* Sc₈C₃OSe₃ [R3̄m]: r2SCAN number of electrons in occupied 4p states per Se atom 4.7, centroid of the occupied Se 4p PDOS (EF = 0) -4.44 eV
* platinum gold oxide (Pt₃AuO₆) [Cmmm]: r2SCAN position of the reflectivity dip 520 nm, dip reflectance 29 %
* Sr₂Ag₇ intermetallic [R3̄m]: r2SCAN number of electrons in occupied 4d states per Ag atom 9.9, centroid of the occupied Ag 4d PDOS (EF = 0) -4.96 eV
* ordered Cs₀.₂₅Na₀.₇₅NO₃ [R32]: r2SCAN minimum N–O interatomic distance 1.24 Å, minimum Na–O interatomic distance 2.33 Å, minimum Cs–O interatomic distance 2.96 Å